First-principles data

r2SCAN+rVV10 run on a-ZrF₄, top Zr atom (originally bonded to 6 F) carrying 4 C2H5 (the surface has 4 F fewer), lateral cell area of 1.39 nm² (remark: one site of one small amorphous model) finished: Bader charge q of the zirconium atom = 2.33 e, total ligand charge from Bader analysis = -1.72 e, outward relaxation of the Zr atom = 0.71 Å, length of the shortest bond between Zr and a surface atom = 2.13 Å, Nb(Zr–surface), remaining = 2